DFT results

[r2SCAN shifted to the HSE06 gap] orthorhombic Nd3ReO7 (Cmcm, no. 63): long-wavelength limit of the optical refractive index n∞ = 2.23, electronic dielectric constant = 4.96, real part of the complex refractive index at 589 nm = 2.12, long-wavelength Δn = 0.083, optical birefringence at 589 nm = 0.670, direct-transition absorption onset at α = 1 × 10⁴ cm⁻¹ = 1.75 eV
[r2SCAN meta-GGA] trigonal Zn2Al (P-3m1, no. 164): ε2^inter(3 eV) = 10, ε2^inter(5 eV) = 1.5
[r2SCAN+rVV10] triclinic K3Os(SO2)(CN)4·H2O (P-1, no. 2): mean S Bader volume = 9.4 Å³
[r2SCAN meta-GGA] Ca3Th2ZrN6 (C2/m): formation enthalpy = -1.6 eV per atom